1. bare Si(111), with adatoms and rest atoms (2×2), surface Si atom (bonded to 3 Si, and to Si of the adsorbate; 1.1 Å below the adsorbate-free surface's top heavy atom) beside reacted SiH2Cl2 (split into ClH2Si (on Si) and Cl (on Si)), coverage 0.65 per nm²: HSE06 ΔSCF on r²SCAN+rVV10 geometries (remark: its lab check passed, but had no case like this; the real surface's full reconstruction is left out; other products may be lower) Si 2p3/2 BE (vs. E_vac of the adsorbate-free surface, one-point calibration to experiment) 104.19 eV, Si 2p3/2 core-level shift with respect to the substrate line 0.08 eV
2. bare β-Si3N4(0001), surface Si atom (bonded to 3 N, and to Cl of the adsorbate; 0.4 Å below the adsorbate-free surface's top heavy atom) beside intact adsorbed SiHCl3, coverage 0.67 per nm²: HSE06 ΔSCF on r²SCAN+rVV10 geometries (remark: its lab check passed, but had no case like this; the surface is metastable, as it has a lower form; at best metastable, as a reacted form is lower) Si 2p3/2 BE (vs. E_vac of the adsorbate-free surface, one-point calibration to experiment) 108.43 eV, Si 2p3/2 core-level shift with respect to the substrate line 1.62 eV